crystal	case	theory	remark	net Rh growth per cycle (200 °C) [atoms/nm²]	net Rh growth per cycle (300 °C) [atoms/nm²]	net Rh growth per cycle (400 °C) [atoms/nm²]
Rh thermal ALD on Rh(111) (precursor: RhCp(1,3-butadiene), reactant: HCHO)	doses: 10 Pa for 2 s then 100 Pa for 10 s, with 5 s purges	a mean-field microkinetic model on rev-vdW-DF2 (worse than guessing on published processes)	this model missed its lab check; the precursor already loosens a ligand as it lands; the model has no sink for the precursor's carbon, so any that stays limits growth; no growth of Rh, with solid C favoured; that may be false, as this functional puts deposition too far uphill	0.00	0.00	0.092